{"compound": "P occupying Si sites at the (131) twin plane in C54 TiSi2", "system": "2.74 solute atoms per nm², with a the shortest axis and c the longest", "method": "r2SCAN", "minimum P-Si distance [Å]": 2.48, "minimum P-Ti distance [Å]": 2.49, "Bader charge q_B of the P impurity [e]": -1.33, "expansion normal to the boundary relative to the clean boundary [Å]": 0.03}